Computed values

* InKP2S7 in C2, #5: r²SCAN shifted to the HSE06 gap long-wavelength index of refraction 2.19, high-frequency dielectric constant ε∞ 4.80, refractive index at a wavelength of 589 nm 2.29, long-wavelength Δn 0.082, optical birefringence at 589 nm 0.110, Abbe number Vd 15
* Ti4CSe5 in C2/m, #12: hybrid DFT (HSE06) computed band gap 0.00 eV